{"compound": "Sr3PbO4", "space_group": "Amm2", "method": "r²SCAN", "remark": "doubtful: it includes the strain energy of another functional's geometry", "PbO–SrO mixing energy (Pbcm endmembers as reference) [meV per atom]": 8.724}